borosilicate glass with four B to 15 Si (modelled as Si30B8O72), one He atom, at one cell's lowest site, centred 3.21 Å from the nearest atom of the undisturbed glass, closest contact He to O 3.21 Å, at rest
functional: r2SCAN+rVV10
remark: the glass is a bond-switching model
harmonic wavenumber of the guest with the glass held still (highest mode): 70 cm-1

amorphous TiSi2O6, one CO2 molecule, at one cell's lowest site, centred 3.13 Å from the nearest atom of the undisturbed glass, closest contact O to Ti 2.54 Å, at rest
functional: r2SCAN+rVV10
remark: a learned potential made the glass; for the intact gas, which may also react with the glass
harmonic wavenumber of the guest with the glass held still (7th highest mode): 80 cm-1
harmonic wavenumber of the guest with the glass held still (8th highest mode): 80 cm-1
harmonic wavenumber of the guest with the glass held still (9th highest mode): 60 cm-1